Ca3AlN3 [P4/mmm], +2% [001] uniaxial strain, lateral dimensions fixed
functional: PBEsol
mean density of states in a window of roughly ±0.2 eV centred on EF: 0.362 states/eV per atom
total energy per atom referenced to zero strain: 2.732 meV per atom
axial stress under uniaxial loading (tensile positive): 2.734 GPa

Li5Ag3 [Cmmm]
functional: MVS
mean density of states in a window of roughly ±0.2 eV centred on EF: 0.334 states/eV per atom